{"formula": "CoAgCu3(010) surface", "sg": "Imm2", "case": "film thickness 5.5 Å", "xc": "PBE", "spin polarization around the Fermi energy [%]": -61.31, "highest spin magnetic moment among all atomic sites [μB]": 1.935}
{"formula": "Sr2Cu3O4Br2", "sg": "I4/mmm", "xc": "optB86b-vdW", "spin polarization around the Fermi energy [%]": 11.27}
{"formula": "L12 FeNi3(111) surface", "case": "film thickness 8.1 Å", "xc": "PBEsol", "remark": "doubtful", "spin polarization around the Fermi energy [%]": -64.85}
{"formula": "B2 VFe(110) surface", "case": "film thickness 4.0 Å", "xc": "PBEsol", "remark": "doubtful", "spin polarization around the Fermi energy [%]": -4.98}
{"formula": "Cu3Ni", "case": "(111) film, about 8 Å thick, with Pt for the outermost Cu", "xc": "PBEsol", "spin polarization around the Fermi energy [%]": -23.40, "highest spin magnetic moment among all atomic sites [μB]": 0.243}
{"formula": "Au", "sg": "Fm-3m", "case": "Mn substituting for Au, 1 in 27", "xc": "PBE", "spin polarization around the Fermi energy [%]": -3.02, "net spin magnetisation per cell [μB]": 4.801, "highest spin magnetic moment among all atomic sites [μB]": 4.250}
{"formula": "CoFe", "case": "(010)-oriented slab, around 8 Å thick, {110} surface in the parent cubic setting", "xc": "PBEsol", "spin polarization around the Fermi energy [%]": -67.31, "highest spin magnetic moment among all atomic sites [μB]": 2.839}
{"formula": "FeCo5(11-20) surface", "sg": "P-6m2", "case": "film thickness 6.1 Å", "xc": "r2SCAN", "remark": "doubtful", "spin polarization around the Fermi energy [%]": -65.60}
{"formula": "CoNi(11-20) surface", "sg": "R-3m", "case": "film thickness 6.1 Å", "xc": "PBEsol", "remark": "doubtful", "spin polarization around the Fermi energy [%]": -72.47}
{"formula": "Cu3Au-type MnPt3(111) surface", "case": "film thickness 11.2 Å", "xc": "PBEsol", "spin polarization around the Fermi energy [%]": 9.54, "highest spin magnetic moment among all atomic sites [μB]": 3.911}
{"formula": "NiAg", "sg": "P-6m2", "xc": "PBEsol", "spin polarization around the Fermi energy [%]": -50.08}
{"formula": "Fe2PtNi9", "sg": "Cmmm", "case": "aluminum substitutional on nickel (AlNi) (site 4 of 4), 11.1% Al substitution", "xc": "PBEsol", "spin polarization around the Fermi energy [%]": -41.71}
{"formula": "MnSb2Se4", "sg": "P-1", "case": "neutral vacant manganese site (VMn) (site 2 of 2), cell size N_atoms = 28", "xc": "optB86b-vdW", "remark": "not the ground state; doubtful", "spin polarization around the Fermi energy [%]": 81.51}
{"formula": "L12 Fe3Pt(111) surface", "case": "film thickness 6.4 Å", "xc": "PBEsol", "remark": "doubtful", "spin polarization around the Fermi energy [%]": -63.30}
{"formula": "CrFeB4", "sg": "P-6m2", "case": "neutral Cr-on-Fe antisite, 24-atom cell", "xc": "PBE", "remark": "doubtful: the k-mesh, or the interpolation on it, may be too coarse", "spin polarization around the Fermi energy [%]": 1.85, "net spin magnetisation per cell [μB]": 1.184, "highest spin magnetic moment among all atomic sites [μB]": 0.286}
{"formula": "MnCo2Ge", "sg": "Fm-3m", "case": "nickel substitutional on cobalt (NiCo), 12.5% Ni substitution", "xc": "vdW-DF-C09", "remark": "doubtful: the average over energy may be far from the value at the Fermi level itself, and can even change the other way", "spin polarization around the Fermi energy [%]": 25.74}
{"formula": "PtCu", "case": "(11-20)-oriented slab, ~10 Å slab cut parallel to {110} of the cubic parent structure, with Co occupying the outermost Cu sites", "xc": "PBE", "spin polarization around the Fermi energy [%]": -57.55, "highest spin magnetic moment among all atomic sites [μB]": 2.115}
{"formula": "L11 NiCu", "sg": "R-3m", "case": "(11-20) surface, 8.6 Å film", "xc": "PBEsol", "remark": "doubtful", "spin polarization around the Fermi energy [%]": -38.82}
{"formula": "W2Co3Ir", "sg": "R-3m", "xc": "rVV10", "remark": "doubtful: the result may owe much to the strain of another method's geometry", "spin polarization around the Fermi energy [%]": -19.77, "highest spin magnetic moment among all atomic sites [μB]": 0.596}
{"formula": "half-Heusler MnCoSb", "sg": "F-43m", "case": "nickel substitutional on cobalt (NiCo), substitution level 1/8", "xc": "PBEsol", "remark": "doubtful: the average over energy may be far from the value at the Fermi level itself, and can even change the other way", "spin polarization around the Fermi energy [%]": 69.17}
{"formula": "fct CoPt(110) surface", "case": "film thickness 5.6 Å", "xc": "PBEsol", "remark": "doubtful", "spin polarization around the Fermi energy [%]": -63.64}
{"formula": "FeMn(110) surface", "sg": "Pm-3m", "case": "film thickness 5.9 Å", "xc": "LDA", "spin polarization around the Fermi energy [%]": 31.37, "highest spin magnetic moment among all atomic sites [μB]": 1.466}
{"formula": "NiAs-type chromium monoantimonide(10-10) surface", "case": "film thickness 10.4 Å", "xc": "PBE", "remark": "doubtful: a reported test of magnetic order or of stability may not show what is said of it", "spin polarization around the Fermi energy [%]": 45.71}
{"formula": "Ce2BiO2(101) surface", "sg": "I4/mmm", "case": "film thickness 3.8 Å", "xc": "PBEsol", "spin polarization around the Fermi energy [%]": 91.86, "highest spin magnetic moment among all atomic sites [μB]": 0.561}